compound  system  functional  remark  result
Σ43 (335)[1-10] symmetric tilt grain boundary in CsCl-type RuAl  -  DFT (r2SCAN)  may depend on the cell's size  radius of the largest interstitial hole, to the nearest nucleus 2.16 Å
amorphous InGaZnO4 surface at a coverage of 6.9 OH per nm²  O atom (in MoO2; bonded to Mo; accepting an H bond from O; one of 2 alike) of the adsorbed product of the step O-H* + O-MoO2Cl* → (O)2MoO2* + HCl (earlier: MoO2Cl2 binds at O-H and loses Cl as HCl), adsorbate coverage of 0.86 per nm²  r2SCAN ΔSCF on r2SCAN+rVV10 geometries  not checked against measurements; one small patch, and a learned potential made the glass; the surface is metastable, as it has a lower form; the product may have lower forms  core-level O 1s binding-energy shift (relative to O bonded to Mo in gaseous MoO2Cl2) -3.07 eV; initial-state part of the O 1s shift (relative to O bonded to Mo in gaseous MoO2Cl2) -1.95 eV; final-state (screening) part of the O 1s shift (relative to O bonded to Mo in gaseous MoO2Cl2) -1.12 eV
interstitial O2 in amorphous In-Zn-O (In:Zn = 1:3)  site: beside a void, form at q = 0: triplet O2, metal bonds: none on the first O, Zn at 2.47 Å on the second O  HISS  a learned potential made the glass; not checked against measurements, and a related check on crystals missed; one site in one model; includes a lasting rearrangement of the glass  transition level below conduction band (0/-2) 0.84 eV; transition level below conduction band (-1/-2) 0.68 eV
splitting of chemisorbed Ir(PF3) into a iridium adatom and adsorbed PF3 on Ir(111)  -  optB88-vdW//rev-vdW-DF2  the same calculation in rev-vdW-DF2 missed its lab check  activation barrier from the adsorbed reactant 0.57 eV
a-SiO2 with a surface OH coverage of 4.1 per nm²  reaction O-H* + AlMe3 → O-AlMe2* + CH4 (AlMe3 = trimethylaluminium) at a full inhibitor layer of acetic acid (bound by AcOH + OH* → C2H3O2* + H2O; 3.4 per nm²), 1.45 nm² supercell  rev-vdW-DF2//r2SCAN+rVV10  not checked against measurements; one patch of a glass that a learned potential made; the slab has a lower form  transition-state energy (relative to the separated reactants) -0.03 eV; activation barrier (from the adsorbed state) 1.03 eV; shift of the transition-state energy by the inhibitor (inhibited less uninhibited surface, each at its best site) 0.76 eV; reaction energy (from the separated reactants to the adsorbed products) -2.42 eV; reaction energy (from the separated reactants to the separated products) -2.25 eV
clean NiSi(010) slab (Miller indices referred to the Pnma cell with b shortest)  C atom (bonded to 3 H and Si) of intact adsorbed SiMeCl3, adsorbate coverage of 0.89 per nm²  r2SCAN+rVV10  the thin slab distorts; the surface is metastable, as it has a lower form; at best metastable, as a reacted form is lower  bond length C-H 1.09 Å; bond length C-Si 1.86 Å; height above the adsorbate-free surface's top heavy atom 3.9 Å
(0001) face of beta-Si3N4 carrying 6.0 NH2 sites and 6.0 NH sites per nm²  band of the scissor of NH2 bonded to Si (4 modes per cell) at the reacting site before the step N-H* + SiMe3(NMe2) → N-SiMe2(NMe2)* + CH4, cell area 1.5 nm²  DFT (PBEsol)  not checked against measurements; rough, from few k-points  infrared intensity (per cell, summed over both in-plane directions) 47 km/mol
OH-terminated m-HfO2(-111) (terminal OH: 2.3 nm⁻², bridging OH: 2.3 nm⁻²)  N atom (in C4H13HfN2; bonded to 2 C and Hf, and to Hf of the surface) of the adsorbed product of the step O-Hf(NMe2)3* → O-HfH(NMe2)2* + MeN=CH2 (earlier: Hf(NMe2)4 binds at O-H and loses NMe2 as HNMe2), adsorbate coverage of 0.76 per nm²  r2SCAN ΔSCF on r2SCAN+rVV10 geometries  not checked against measurements; the product may have lower forms  core-level N 1s binding-energy shift (relative to N bonded to 2 C and Hf in gaseous Hf(NMe2)4) 0.15 eV; initial-state part of the N 1s shift (relative to N bonded to 2 C and Hf in gaseous Hf(NMe2)4) 1.20 eV; final-state (screening) part of the N 1s shift (relative to N bonded to 2 C and Hf in gaseous Hf(NMe2)4) -1.05 eV
fluorinated α-Al2O3(0001), with 15.3 bridging F per nm²  etch step *AlF3 + HF(g) → *AlF3-F + H (on 1 O) (HF splitting its H-F bond), 1.37 nm² surface cell  r2SCAN+rVV10  charges from the smooth valence density  Bader charge of the reacting O atom at the transition state -1.57 e; Bader charge of the reacting Al atom at the transition state 2.55 e; Bader charge of the reacting F atom at the transition state -0.77 e; Bader charge of the reacting H atom at the transition state 0.64 e
hydrogen-terminated silicon (111) with one Si-H bond per top-layer atom  etch step (*Si)SiF3 + HF(g) + H2O(g) → *SiH + H2O(g) + SiF4(g) (HF breaking the last Si-Si back bond, with H2O as the proton's relay), 1.15 nm² surface cell  RPBE//r2SCAN+rVV10  not checked against measurements  co-adsorption energy of both molecules before reaction (negative if bound) -0.26 eV; reaction energy (from the separated reactants to the separated products) -1.27 eV; reaction energy (from the separated reactants to the adsorbed products, before desorption) -1.09 eV; desorption energy of both gaseous products -0.18 eV
reaction Ti(CH3)* → Ti* + CH3* on Si-terminated TiSi(210) (axes b < c < a)  -  RPBE//rev-vdW-DF2  -  activation barrier from the adsorbed reactant 0.98 eV
reaction MoCp(CO)2(NO)(g) + 5 H2O2(g) → Mo(s) + 6 CO2(g) + CO(g) + 15/2 H2(g) + 1/2 N2(g)  -  CCSD(T) with measured sublimation enthalpies  -  reaction enthalpy at 298 K -16.23 eV